Compound	Space group	Functional	Result
BiCrSbO6	P4_2nm	r²SCAN+U	average Bader volume of Bi 14.8 Å3; average Bader volume of Cr 8.0 Å3; average Bader volume of Sb 9.3 Å3; average Bader volume of O 13.0 Å3
Mg3IrO6	R-3	r2SCAN	average Bader volume of Mg 4.8 Å3; average Bader volume of Ir 10.4 Å3; average Bader volume of O 13.9 Å3
SrMgPtGa2	Imm2	r2SCAN	average Bader volume of Sr 19.1 Å3; average Bader volume of Mg 7.0 Å3; average Bader volume of Pt 32.7 Å3; average Bader volume of Ga 24.0 Å3
PF5	I4/m	r²SCAN+rVV10	average Bader volume of P 2.3 Å3; average Bader volume of F 13.0 Å3
BaPd3Ag9	C2/m	r2SCAN	average Bader volume of Ba 24.6 Å3; average Bader volume of Pd 18.2 Å3; average Bader volume of Ag 18.6 Å3
ThSiSe	I4/mmm	r2SCAN	average Bader volume of Th 21.4 Å3; average Bader volume of Si 22.4 Å3; average Bader volume of Se 27.3 Å3
La4Ni2Sn5	C2/m	r2SCAN	average Bader volume of La 25.0 Å3; average Bader volume of Ni 16.8 Å3; average Bader volume of Sn 31.1 Å3
ZnIn2Bi	R3m	r²SCAN+rVV10	average Bader volume of Zn 19.1 Å3; average Bader volume of In 24.9 Å3; average Bader volume of Bi 35.0 Å3
RbBiIF3	C2/m	r2SCAN	average Bader volume of Rb 26.9 Å3; average Bader volume of Bi 19.9 Å3; average Bader volume of I 50.1 Å3; average Bader volume of F 16.1 Å3
Zn5In	C2/m	r2SCAN	average Bader volume of Zn 16.1 Å3; average Bader volume of In 22.5 Å3
Cu2ZnHfS4	I-42m	r2SCAN	average Bader volume of Cu 13.8 Å3; average Bader volume of Zn 13.0 Å3; average Bader volume of Hf 15.0 Å3; average Bader volume of S 25.5 Å3
Ba4Mg(CN2)4F2	P21/c	r2SCAN	average Bader volume of Ba 23.8 Å3; average Bader volume of Mg 5.0 Å3; average Bader volume of C 6.2 Å3; average Bader volume of N 16.8 Å3; average Bader volume of F 13.7 Å3